DFT results

* Ta2Ca2O7 (space group Cmcm): r²SCAN valence-band separation E_v1 − E_v2 0.03 eV
* Zn3(BO3)2 (space group P-1): r²SCAN valence-band separation E_v1 − E_v2 0.05 eV
* C9H3N3 (space group P21): r²SCAN+rVV10 valence-band separation E_v1 − E_v2 0.00 eV
* Cs3PO3S (space group P21/m): r²SCAN valence-band separation E_v1 − E_v2 0.00 eV
* WKRb2O3F3 (space group Fmm2): r²SCAN valence-band separation E_v1 − E_v2 0.29 eV
* AlTaO4 (space group Cmmm): r²SCAN valence-band separation E_v1 − E_v2 0.42 eV
* V2Mo2O11 (space group R-3m): r²SCAN+rVV10 valence-band separation E_v1 − E_v2 0.02 eV
* CdNiCs2H6 (space group Fm-3m): r²SCAN valence-band separation E_v1 − E_v2 1.34 eV
* C11H12N4O8Zn2 (space group P-1): r²SCAN+rVV10 valence-band separation E_v1 − E_v2 0.01 eV
* GaLa3Te6 (space group Cmc21): r²SCAN+rVV10 valence-band separation E_v1 − E_v2 0.08 eV
* 2H-ZnS: r²SCAN valence-band separation E_v1 − E_v2 0.00 eV
* CsHoZnSe3 (space group Cmcm): r²SCAN+rVV10 valence-band separation E_v1 − E_v2 0.08 eV
* Pb3PoO4Br2 (space group Amm2): r²SCAN valence-band separation E_v1 − E_v2 0.27 eV
* TmHo3Na4Se8 (space group R-3m): r²SCAN+rVV10 valence-band separation E_v1 − E_v2 0.00 eV
* AlBiSr2O6 (space group P21/c): r²SCAN valence-band separation E_v1 − E_v2 0.00 eV
* PaHg2TlCl6 (space group Fm-3m): r²SCAN+rVV10 valence-band separation E_v1 − E_v2 0.00 eV